Computed values

- gas-phase bond fission of LaI3 yielding LaI2 + I: r2SCAN-D4//ωB97X-D3(BJ) (remark: not checked against measurements) bond dissociation energy at 0 K 3.86 eV
- dissociation of gaseous Ga(SH)3 into Ga(SH)2 and SH: CCSD(T)//ωB97X-D3(BJ) (remark: not checked against measurements) bond dissociation energy at 0 K 3.49 eV